Relaxed structures from a DFT study of one impact of a neutral 15 eV Ar atom on a rearranged form of amorphous SiO2 with F; incident along the normal, on a line that passes 0.56 Å from F 1.4 Å below the top and 0.92 Å from Si 2.3 Å below the top

They can include metastable forms, forms that only their symmetry keeps from distorting, and reference structures, such as a clean host or a free molecule. Many lattices were held, and may come from another functional. Learned potentials proposed many of the starting structures, and made any amorphous part.

A slab after an impact (12 F, 12 H, 108 O and 58 Si atoms), relaxed in r2SCAN with the first 38 atoms held:
190
Lattice="11.8639 12.0409 0 -12.2324 12.0409 0 0 0 24.7" pbc="T T F"
H -5.553 8.504 2
H 6.495 8.504 2
H 1.397 2.37 2.221
H -0.609 11.547 2.235
H 1.212 14.411 2.221
H -6.341 16.294 2.189
H 5.707 16.294 2.189
H -0.793 23.588 2.235
O 0.269 11.59 2.618
O 0.085 23.631 2.618
O 0.771 2.226 2.933
O 0.587 14.267 2.933
O -4.071 15.686 3.092
O 7.977 15.686 3.092
H -1.415 4.226 3.212
H -1.599 16.267 3.212
Si -5.477 8.685 3.449
Si 6.571 8.685 3.449
Si -5.627 15.999 3.436
Si 6.421 15.999 3.436
O -4.856 10.182 3.744
O 7.192 10.182 3.744
Si -11.461 12.805 3.654
Si 0.587 12.805 3.654
H 2.94 4.14 3.884
H 2.756 16.181 3.884
Si -2.604 3.98 4.027
Si -2.789 16.021 4.027
O -4.499 7.546 4.092
O -6.972 8.57 4.086
O 5.076 8.57 4.086
O -6.291 14.709 4.147
O 5.757 14.709 4.147
O -4.683 19.587 4.092
O -9.996 12.446 4.21
O 2.052 12.446 4.21
O -5.744 17.223 4.481
O 6.304 17.223 4.481
O -3.185 12.169 4.544
O 8.873 12.194 4.599
O -0.386 0.828 4.789
O -2.944 5.397 4.774
O -0.583 12.867 4.78
O -3.131 17.439 4.777
O -2.309 2.685 4.938
O -2.528 14.705 4.919
Si -4.361 6.178 4.953
Si -4.149 10.939 5.022
Si 7.903 10.942 5.006
Si -4.549 18.219 4.969
O -8.096 10.728 5.159
O 3.81 10.672 5.2
Si -2.099 13.181 5.233
Si 2.716 4.249 5.282
Si 9.976 13.201 5.272
Si 2.544 16.319 5.282
Si 4.293 9.144 5.418
Si -7.721 9.173 5.418
Si -8.975 12.069 5.439
Si 3.03 12.076 5.459
O 2.203 17.876 5.516
O 2.4 5.794 5.59
O 4.153 13.231 5.631
Si 4.963 14.625 5.582
Si -7.071 14.654 5.588
O -7.887 13.258 5.668
O 2.739 20.437 5.696
O 2.957 8.297 5.816
O 8.848 9.914 5.85
O 1.533 3.312 5.892
O 1.364 15.401 5.932
O -8.095 15.861 5.9
O 3.967 15.861 5.895
O -3.208 9.97 5.953
O -5.334 11.496 6.01
O 6.722 11.475 6.009
O -4.53 6.447 6.516
O -4.715 18.458 6.547
Si 2.473 19.079 6.542
Si 2.785 6.919 6.662
O -6.755 8.86 6.738
O 5.329 8.911 6.681
O -9.847 11.835 6.792
O 2.127 11.996 6.806
O 6.005 14.776 6.796
O -5.997 14.925 6.752
O -2.145 13.124 6.867
O 9.984 13.165 6.909
O -0.673 3.451 7.33
O -0.89 15.422 7.286
Si 0.935 3.238 7.399
O 4.231 6.623 7.378
Si 0.722 15.405 7.428
O 3.815 18.73 7.414
Si 9.023 9.74 7.455
O -3.526 15.346 7.503
O 8.509 15.302 7.519
O 1.176 19.245 7.507
Si -3.088 9.857 7.582
Si 6.744 11.576 7.636
Si -5.351 11.684 7.63
Si -2.145 14.517 7.739
Si -1.921 2.522 7.781
O 1.624 6.934 7.802
F -1.1 7.597 7.817
O -3.254 20.224 7.836
Si 5.111 7.876 7.938
Si 7.109 14.588 7.924
Si -4.955 14.716 7.931
O -1.781 22.369 7.905
Si -4.196 6.952 7.997
Si -7.022 7.807 7.993
O -3.468 8.371 8.013
Si -4.305 19.014 8.001
O 1.25 1.82 8.059
O 7.388 12.995 8.068
O -4.784 13.122 8.059
O -1.641 10.292 8.155
O 7.76 10.45 8.207
Si -10.328 12.407 8.229
O 1.236 14.102 8.214
O 1.655 4.349 8.332
O -4.27 10.7 8.293
O 5.264 11.449 8.282
O -6.825 11.47 8.259
Si 1.717 12.565 8.267
O 1.169 16.721 8.258
O -5.689 7.114 8.631
O 6.505 7.441 8.623
Si 0.714 18.22 8.683
O -3.048 6.047 8.753
O 0.455 11.741 8.843
Si 1.241 5.801 8.914
O -11.486 11.481 8.873
O -0.889 18.32 8.861
O -3.544 17.986 9
Si -1.595 6.734 9.059
O 4.217 8.581 9.081
O -0.353 5.717 9.241
O -7.804 8.566 9.182
O 3.024 12.519 9.224
O -9.045 12.552 9.213
O -2.041 14.206 9.312
Si -1.049 22.874 9.26
O -1.807 2.24 9.372
Si -0.813 10.924 9.405
O 6.608 15.07 9.395
O -5.407 15.178 9.426
Si -7.598 11.948 9.621
Si 4.457 11.902 9.636
Si -2.172 18.194 9.844
O 10.151 11.779 10.082
O 1.457 18.619 10.058
O -0.749 21.613 10.218
O 2.072 6.136 10.26
O -1.829 11.818 10.308
O -1.717 7.621 10.403
O -0.202 9.765 10.367
O -6.686 13.034 10.385
O 5.355 12.98 10.428
Si 9.604 13.232 10.521
Si 4.273 9.046 10.624
O -7.834 10.71 10.634
O 4.185 10.652 10.627
Si -2.451 13.287 10.571
Si 6.57 14.016 10.643
Si -5.472 14.067 10.633
Si -7.909 9.106 10.695
O -4.053 13.296 10.806
O 8.008 13.276 10.799
F -1.987 16.917 10.761
O -2.259 19.506 10.795
Si -0.7 8.528 11.278
F 5.613 8.6 11.333
O 3.046 8.363 11.403
Si -1.215 20.603 11.38
O 2.577 20.638 11.368
Si 1.557 19.387 11.473
Si 2.044 7.11 11.552
F -6.702 8.586 11.567
O 0.549 7.654 11.788
F -1.565 1.592 11.877
F -1.784 13.9 11.859
F -5.81 14.811 11.976
F 6.246 14.799 11.966
O 0.115 19.908 11.969
F 2.052 18.347 12.547
F -1.458 9.037 12.557
F -1.927 21.373 12.553
F 2.487 6.285 12.815
